Calculated properties

| Formula | Method | Remark | Result |
|---|---|---|---|
| CdTe/Hg0.625Cd0.375S0.125Te0.875 heterostructure on CdTe(001) | HSE06+SOC | - | CBO (Hg0.625Cd0.375S0.125Te0.875 − CdTe) -0.853 eV; VBO (CdTe − Hg0.625Cd0.375S0.125Te0.875) -0.280 eV; calculated band gap E_g of CdTe 1.27 eV; calculated band gap E_g of Hg0.625Cd0.375S0.125Te0.875 0.134 eV |
| AlP0.8125As0.1875/AlP heterostructure on AlP0.8125As0.1875(001) | HSE06+SOC | - | CBO (AlP − AlP0.8125As0.1875) -0.0741 eV; VBO (AlP0.8125As0.1875 − AlP) 0.111 eV; calculated band gap E_g of AlP0.8125As0.1875 2.15 eV; calculated band gap E_g of AlP 2.18 eV |
| GaAs/Al0.375Ga0.625As0.6875Sb0.3125 heterostructure on GaAs(001) | HSE06+SOC | - | CBO (Al0.375Ga0.625As0.6875Sb0.3125 − GaAs) 0.318 eV; VBO (GaAs − Al0.375Ga0.625As0.6875Sb0.3125) -0.298 eV; calculated band gap E_g of GaAs 1.30 eV; calculated band gap E_g of Al0.375Ga0.625As0.6875Sb0.3125 1.32 eV |
| KTaO3/CaZrO3 heterostructure on CaZrO3(001) | a dielectric-dependent hybrid+SOC | this method failed a lab check: barrier for electrons | CBO (CaZrO3 − KTaO3) 2.10 eV |
| In0.0625Al0.125Ga0.8125As0.3125P0.6875/In0.125Ga0.875P on Al0.125Ga0.875P(001) | HSE06+SOC | - | CBO (In0.125Ga0.875P − In0.0625Al0.125Ga0.8125As0.3125P0.6875) 0.0556 eV; VBO (In0.0625Al0.125Ga0.8125As0.3125P0.6875 − In0.125Ga0.875P) 0.155 eV; calculated band gap E_g of In0.0625Al0.125Ga0.8125As0.3125P0.6875 1.90 eV; calculated band gap E_g of In0.125Ga0.875P 2.11 eV |
| GaN/In0.1875Al0.25Ga0.5625N heterostructure on GaN(10−10) | HSE06+SOC | - | CBO (In0.1875Al0.25Ga0.5625N − GaN) -0.210 eV; calculated band gap E_g of GaN 3.22 eV; calculated band gap E_g of In0.1875Al0.25Ga0.5625N 3.07 eV |
| CdSe/CdS on CdS0.5Se0.5(110) | HSE06+SOC | - | CBO (CdS − CdSe) 0.00914 eV; VBO (CdSe − CdS) 0.574 eV; calculated band gap E_g of CdSe 1.35 eV; calculated band gap E_g of CdS 1.94 eV |
| Zn0.6875Cd0.3125S0.3125Se0.6875/GaAs0.125P0.5Sb0.375 on Ge(110) | HSE06+SOC | this method failed a lab check: barrier for electrons | CBO (GaAs0.125P0.5Sb0.375 − Zn0.6875Cd0.3125S0.3125Se0.6875) 0.413 eV |
| Ge0.96875Si0.03125/In0.1875Al0.8125As0.9375Sb0.0625 heterostructure on Ge(110) | HSE06+SOC | this method failed a lab check: barrier for electrons | CBO (In0.1875Al0.8125As0.9375Sb0.0625 − Ge0.96875Si0.03125) -0.0398 eV |
| In0.1875Al0.125Ga0.6875As0.75P0.25/GaP0.1875As0.8125 heterostructure on GaAs(001) | HSE06+SOC | - | CBO (GaP0.1875As0.8125 − In0.1875Al0.125Ga0.6875As0.75P0.25) 0.0368 eV; VBO (In0.1875Al0.125Ga0.6875As0.75P0.25 − GaP0.1875As0.8125) -0.0749 eV; calculated band gap E_g of In0.1875Al0.125Ga0.6875As0.75P0.25 1.50 eV; calculated band gap E_g of GaP0.1875As0.8125 1.46 eV |
| GaP0.125As0.875/Ga0.0625Al0.9375As heterostructure on GaAs(001) | HSE06+SOC | - | CBO (Ga0.0625Al0.9375As − GaP0.125As0.875) 0.0530 eV; VBO (GaP0.125As0.875 − Ga0.0625Al0.9375As) 0.514 eV; calculated band gap E_g of GaP0.125As0.875 1.40 eV; calculated band gap E_g of Ga0.0625Al0.9375As 1.97 eV |
| GaP0.875As0.125/In0.125Al0.0625Ga0.8125As heterostructure on GaAs(001) | HSE06+SOC | - | CBO (In0.125Al0.0625Ga0.8125As − GaP0.875As0.125) -0.165 eV; VBO (GaP0.875As0.125 − In0.125Al0.0625Ga0.8125As) -0.262 eV; calculated band gap E_g of GaP0.875As0.125 1.61 eV; calculated band gap E_g of In0.125Al0.0625Ga0.8125As 1.19 eV |
| La0.5Y0.5Al0.25Sc0.75O3/Ag0.5K0.5NbO3 heterostructure on LaAl0.75Sc0.25O3(001) | a dielectric-dependent hybrid+SOC | this method failed a lab check: barrier for electrons | CBO (Ag0.5K0.5NbO3 − La0.5Y0.5Al0.25Sc0.75O3) -3.42 eV |
| AlAs0.0625P0.9375/GaAs on GaAs(001) | HSE06+SOC | - | CBO (GaAs − AlAs0.0625P0.9375) 0.313 eV; VBO (AlAs0.0625P0.9375 − GaAs) -0.880 eV; calculated band gap E_g of AlAs0.0625P0.9375 1.87 eV; calculated band gap E_g of GaAs 1.30 eV |
| Hg0.125Zn0.8125Mg0.0625Te/Ga0.375Al0.625Sb heterostructure on GaSb(110) | HSE06+SOC | this method failed a lab check: barrier for electrons | CBO (Ga0.375Al0.625Sb − Hg0.125Zn0.8125Mg0.0625Te) 0.0915 eV |
| Ge/Si0.03125Ge0.96875 on Si0.3125Ge0.6875(001) | HSE06+SOC | - | CBO (Si0.03125Ge0.96875 − Ge) 0.00343 eV; VBO (Ge − Si0.03125Ge0.96875) 0.0309 eV; calculated band gap E_g of Ge 0.699 eV; calculated band gap E_g of Si0.03125Ge0.96875 0.734 eV |